| Formula | Case | Method | Result |
|---|---|---|---|
| the second intermediate in the aqueous cleavage of the Si-N bond of Si(NH2)2(OH)-NHSiH3 (a cluster model of silicon nitride) by F⁻ | 2 further explicit waters, etchant at 1 mol/L, associative path; at this point: adduct | B3LYP-D4/C-PCM | Si–N_LG distance (LG: leaving group) 2.131 Å; new Si–F bond length 1.709 Å; new bond–leaving group bond angle 180 deg |
| reaction intermediate for Si–N bond cleavage by H2F3⁻ in the SiCN cluster model Si(CH2SiH3)(OH)2-NHSiH3 in aqueous solution | 3 further explicit waters, etchant at 1 mol/L, associative path; at this point: adduct | B3LYP-D4/C-PCM | Si–N_LG distance (LG: leaving group) 2.104 Å; new Si–F bond length 1.702 Å; new bond–leaving group bond angle 176 deg |
| fourth intermediate in the aqueous cleavage of the Si-N bond of Si(NHSiH3)(NH2)2-NH2 (a cluster model of silicon nitride) by acid hydrolysis with H3O⁺ | 3 further explicit waters, etchant at 1 mol/L, associative path; at this point: adduct | B3LYP-D4/C-PCM | Si–N_LG distance (LG: leaving group) 1.989 Å; new Si–O bond length 1.658 Å; new bond–leaving group bond angle 86 deg |
| the fifth intermediate in the aqueous cleavage of the Si-N bond of SiF2-NH in the ring SiF2NH(SiH2NH)3 (a cluster model of silicon nitride) by water (helped by H3PO4) | 3 further explicit waters, etchant at 1 mol/L, associative path; at this point: adduct | B3LYP-D4/C-PCM | Si–N_LG distance (LG: leaving group) 1.940 Å |
| the third intermediate in the aqueous cleavage of the Si-N bond of Si(OSiH3)(NH2)2-NHSiH3 (a cluster model of silicon oxynitride) by H3PO4 with H3O⁺ | 3 further explicit waters, etchant at 1 mol/L, its parts already together, associative path; at this point: adduct | B3LYP-D4/C-PCM | Si–N_LG distance (LG: leaving group) 1.773 Å |
| the second transition state in the aqueous cleavage of the Si-N bond of Si(NHSiH3)2F-NHSiH3 (a cluster model of silicon nitride) by acetic acid | 3 further explicit waters, etchant at 1 mol/L, associative path; at this point: Si-N breaks | B3LYP-D4/C-PCM | Si–N_LG distance (LG: leaving group) 2.618 Å; absolute value of the imaginary frequency 103 cm^-1 |
| fourth transition state in the aqueous cleavage of the Si-N bond of Si(NH2)(OH)2-N(SiH3)2 (a cluster model of silicon nitride) by HO2⁻ (keeping its O-O bond) | 3 further explicit waters, etchant at 1 mol/L, associative path; at this point: H transfer | B3LYP-D4/C-PCM | Si–N_LG distance (LG: leaving group) 1.998 Å; absolute value of the imaginary frequency 192 cm^-1 |
| the second intermediate in the aqueous cleavage of the Si-N bond of Si(NH2)(OH)2-NH2 (a cluster model of silicon nitride) by F⁻ with NH4⁺ | 3 further explicit waters, etchant at 1 mol/L, its parts already together, associative path; at this point: adduct | B3LYP-D4/C-PCM | Si–N_LG distance (LG: leaving group) 1.977 Å; new Si–F bond length 1.716 Å; new bond–leaving group bond angle 179 deg |
| sixth intermediate in the aqueous cleavage of the Si-N bond of Si(NH2)3-N(CH3)SiH3 (a cluster model of SiCN) by HF with H3O⁺ | 3 further explicit waters, etchant at 1 mol/L, its parts already together, associative path; at this point: adduct | B3LYP-D4/C-PCM | Si–N_LG distance (LG: leaving group) 2.023 Å |
| the third intermediate in the aqueous cleavage of the Si-N bond of Si(NH2)F2-N(SiH3)2 (a cluster model of silicon nitride) by HF2⁻ with NH4⁺ | 3 further explicit waters, etchant at 1 mol/L, its parts already together, associative path; at this point: adduct | B3LYP-D4/C-PCM | Si–N_LG distance (LG: leaving group) 1.818 Å |
| an intermediate of the gas-phase ligand exchange Ti(N(CH3)2)4 + SiH2I2 → Ti(N(CH3)2)3I + SiH2IN(CH3)2 | singlet, with both the old and the new bonds | ωB97X-D3(BJ) | Si-N internuclear distance for the bond formed in going from reactants to products 1.96 Å; bond order (Mayer) of the Si–N bond formed on going from reactants to products 0.63 |
| second transition state in the aqueous cleavage of the Si-N bond of Si(NH2)(OH)2-N(SiH3)2 (a cluster model of silicon nitride) by two HF | 3 further explicit waters, etchant at 1 mol/L, its parts already together, associative path; at this point: Si-F forms and H transfer | B3LYP-D4/C-PCM | Si–N_LG distance (LG: leaving group) 1.788 Å; absolute value of the imaginary frequency 190 cm^-1; d(Si–F) of the forming bond 2.259 Å; entering group–reaction centre–leaving group angle 170 deg |
| the first intermediate in the aqueous cleavage of the Si-N bond of Si(SiH3)2(NH2)-NHSiH3 (a cluster model of silicon-rich nitride) by F⁻ | 3 further explicit waters, etchant at 1 mol/L, associative path; at this point: adduct | B3LYP-D4/C-PCM | Si–N_LG distance (LG: leaving group) 1.778 Å; new Si–F bond length 1.831 Å; new bond–leaving group bond angle 86 deg |
| first transition state in the aqueous cleavage of the Si-N bond of Si(OSiH3)2(NH2)-NHSiH3 (a cluster model of silicon oxynitride) by water (helped by NH3) | 3 further explicit waters, etchant at 1 mol/L, associative path; at this point: Si-O forms and H transfer | B3LYP-D4/C-PCM | Si–N_LG distance (LG: leaving group) 1.734 Å; absolute value of the imaginary frequency 732 cm^-1; d(Si–O) of the forming bond 1.915 Å; entering group–reaction centre–leaving group angle 87 deg |
| the third transition state in the aqueous cleavage of the Si-N bond of SiF3-N(SiH3)2 (a cluster model of silicon nitride) by HF | 2 further explicit waters, etchant at 1 mol/L, associative path; at this point: Si-O forms | B3LYP-D4/C-PCM | Si–N_LG distance (LG: leaving group) 1.954 Å; absolute value of the imaginary frequency 68 cm^-1; d(Si–O) of the forming bond 2.991 Å; entering group–reaction centre–leaving group angle 89 deg |
| the second transition state in the aqueous cleavage of the Si-N bond of Si(NH2)2F-N(SiH3)2 (a cluster model of silicon nitride) by OH⁻ with N(CH3)4⁺ | 3 further explicit waters, etchant at 1 mol/L, its parts already together, associative path; at this point: Si-N breaks and H transfer | B3LYP-D4/C-PCM | Si–N_LG distance (LG: leaving group) 2.635 Å; absolute value of the imaginary frequency 83 cm^-1 |
| intermediate of the gas-phase ligand exchange Zr(N(CH3)2)4 + SiH2Cl2 → Zr(N(CH3)2)3Cl + SiH2ClN(CH3)2 | singlet, with both the old and the new bonds | ωB97X-D3(BJ) | Si-N internuclear distance for the bond formed in going from reactants to products 1.95 Å; bond order (Mayer) of the Si–N bond formed on going from reactants to products 0.64 |
| 2nd intermediate of water cleaving the Si–N bond of Si(NH2)2(OH)–NHSiH3 (cluster model, silicon nitride) in aqueous solution | 6 further explicit waters, in pure water, associative path; at this point: adduct | B3LYP-D4/C-PCM | Si–N_LG distance (LG: leaving group) 1.732 Å |
| protonolysis reaction SiBr4(g) + (CH3)2NNH2(g) → SiBr3NHN(CH3)2(g) + HBr(g) | - | ωB97X-D3(BJ) | length of the newly formed Si–N bond in the first product 1.68 Å; MBO(Si–N) for the new bond in the first product 1.33; Hirshfeld charge of Si in the first product 0.32 e; newly formed H–Br bond distance in product 2 1.42 Å; Mayer bond order (MBO) of the newly formed H–Br bond in the second product 0.99 |
| the fifth intermediate in the aqueous cleavage of the Si-N bond of Si(NH2)2(OH)-NHSiH3 (a cluster model of silicon nitride) by HF with acetic acid | 3 further explicit waters, etchant at 1 mol/L, its parts already together, associative path; at this point: adduct | B3LYP-D4/C-PCM | Si–N_LG distance (LG: leaving group) 2.001 Å; new Si–F bond length 1.715 Å; new bond–leaving group bond angle 85 deg |
| second intermediate formed during Si–N scission of the Si3N4 model cluster Si(NH2)(OH)2-N(SiH3)2 by H2PO4⁻ in water | 3 further explicit waters, etchant at 1 mol/L, associative path; at this point: adduct | B3LYP-D4/C-PCM | Si–N_LG distance (LG: leaving group) 2.025 Å |
| an intermediate of the gas-phase reaction Ti(N(CH3)2)4 + Si(NH2)4 → Ti(N(CH3)2)3(NH2) + Si(NH2)3(N(CH3)2) | singlet, with both the old and the new bonds; second reactant: a molecular model of an amino group; surface modeled: silicon nitride | ωB97X-D3(BJ) | Si-N internuclear distance for the bond formed in going from reactants to products 1.99 Å; bond order (Mayer) of the Si–N bond formed on going from reactants to products 0.71 |
| the third transition state in the aqueous cleavage of the Si-N bond of SiF3-NHCH3 (a cluster model of SiCN) by HF2⁻ | 3 further explicit waters, etchant at 1 mol/L, associative path; at this point: Si-F forms | B3LYP-D4/C-PCM | Si–N_LG distance (LG: leaving group) 1.915 Å; absolute value of the imaginary frequency 67 cm^-1; d(Si–F) of the forming bond 3.086 Å; entering group–reaction centre–leaving group angle 88 deg |
| second transition state in the aqueous cleavage of the Si-N bond of SiCl(OH)2-NHSiH3 (a cluster model of nitride with leftover Cl) by F⁻ with NH4⁺ | 3 further explicit waters, etchant at 1 mol/L, its parts already together, associative path; at this point: H transfer | B3LYP-D4/C-PCM | Si–N_LG distance (LG: leaving group) 1.892 Å; absolute value of the imaginary frequency 937 cm^-1 |
| transition state of the gas-phase silylation Cu(iPr-amd) + Si2Cl6 → Cu(SiCl3) + SiCl3N(C(CH3)(NCH(CH3)2))(CH(CH3)2) | singlet path; iPr-amd: N,N'-diisopropylacetamidinate | ωB97X-D3(BJ) | bond-forming Si···N distance 1.73 Å; Mayer bond order (MBO) of the Si–N bond being formed 1.09 |
| third intermediate in the aqueous cleavage of the Si-N bond of Si(OSiH3)(NH2)2-NHSiH3 (a cluster model of silicon oxynitride) by HF with H3PO4 | 3 further explicit waters, etchant at 1 mol/L, its parts already together, associative path; at this point: adduct | B3LYP-D4/C-PCM | Si–N_LG distance (LG: leaving group) 1.770 Å; new Si–F bond length 1.741 Å; new bond–leaving group bond angle 176 deg |
| first transition state in the aqueous cleavage of the Si-N bond of Si(NHSiH3)2(OH)-NHSiH3 (a cluster model of silicon nitride) by water (helped by acetic acid) | 3 further explicit waters, etchant at 1 mol/L, associative path; at this point: Si-O forms and H transfer | B3LYP-D4/C-PCM | Si–N_LG distance (LG: leaving group) 1.909 Å; absolute value of the imaginary frequency 90 cm^-1; d(Si–O) of the forming bond 2.261 Å; entering group–reaction centre–leaving group angle 178 deg |
| first transition state in the aqueous cleavage of the Si-N bond of Si(NH2)2(OH)-NHSiH3 (a cluster model of silicon nitride) by acid hydrolysis with H3O⁺ | 2 further explicit waters, etchant at 1 mol/L, associative path; at this point: Si-O forms | B3LYP-D4/C-PCM | Si–N_LG distance (LG: leaving group) 1.701 Å; absolute value of the imaginary frequency 77 cm^-1; d(Si–O) of the forming bond 2.462 Å; entering group–reaction centre–leaving group angle 86 deg |
| the first intermediate in the aqueous cleavage of the Si-N bond of SiF3-NHSiH3 (a cluster model of silicon nitride) by H3PO4 | 1 further explicit water, etchant at 1 mol/L, associative path; at this point: adduct | B3LYP-D4/C-PCM | Si–N_LG distance (LG: leaving group) 1.700 Å; new Si–O bond length 1.869 Å; new bond–leaving group bond angle 88 deg |
| second intermediate in the aqueous cleavage of the Si-N bond of Si(NHSiH3)2(NH2)-NHSiH3 (a cluster model of silicon nitride) by HF with H3PO4 | 3 further explicit waters, etchant at 1 mol/L, its parts already together, associative path; at this point: adduct | B3LYP-D4/C-PCM | Si–N_LG distance (LG: leaving group) 1.856 Å; new Si–F bond length 1.728 Å; new bond–leaving group bond angle 89 deg |
| the third intermediate in the aqueous cleavage of the Si-N bond of Si(NHSiH3)3-NH2 (a cluster model of silicon nitride) by NH3 | 3 further explicit waters, etchant at 1 mol/L, associative path; at this point: adduct | B3LYP-D4/C-PCM | Si–N_LG distance (LG: leaving group) 2.042 Å; new Si–O bond length 1.811 Å; new bond–leaving group bond angle 82 deg |
| the first transition state in the aqueous cleavage of the Si-N bond of Si(NH2)2(OH)-NHSiH3 (a cluster model of silicon nitride) by water | no further explicit waters, etchant at 1 mol/L, associative path; at this point: Si-O forms and H transfer | B3LYP-D4/C-PCM | Si–N_LG distance (LG: leaving group) 1.707 Å; absolute value of the imaginary frequency 246 cm^-1; d(Si–O) of the forming bond 2.543 Å; entering group–reaction centre–leaving group angle 92 deg |